gaseous Ru(Me-amd)(CO)2, name: dicarbonyl(N,N'-dimethylacetamidinato)ruthenium / ωB97M-V//ωB97X-D3(BJ) / N 2p share of the orbital emptied by vertical ionization: 66 % / Ru 4d share of the orbital emptied by vertical ionization: 19 % / H 1s share of the orbital emptied by vertical ionization: 7 % / root-mean-square radius of the orbital emptied by vertical ionization: 1.9 Å